DFT results

Compound & Space group & Case & expt. & Theory & Result \\
\hline
MoRe$_{3}$W$_{4}$ & #115 & - & - & PBE & density 18.25 g/cm³; energy above competing phases 48 meV/atom; cohesive energy 7.88 eV/atom; states at Fermi level 0.93 per eV per atom \\
CsK2BO3 & Pmmn & - & - & PBE0 & band gap by PBE0 5.19 eV \\
Tl2SiF6 & Fm-3m & - & - & r²SCAN & formation energy -2.87 eV per atom \\
CrSiTh & #129 & - & - & PBE & formation energy -0.41 eV per atom \\
FLi & - & - & formation enthalpy = -617 kJ/mol (298 K) & PBEsol & formation energy -2.96 eV per atom \\
Cl$_{3}$CoTl & #167 & - & - & HSE06 & largest atomic moment 2.67 μB; magnetisation 0.00 T; lead of parallel spins over the best other order -72 meV per magnetic atom \\
Pt$_{3}$Sc$_{7}$ & #186 & - & - & r²SCAN & magnetic moment 0.29 μB per atom \\
AuNi$_{4}$Y & #216 & spin polarization neglected & - & r²SCAN & density 10.47 g/cm³; cohesive energy 4.70 eV/atom; states at Fermi level 0.80 per eV per atom \\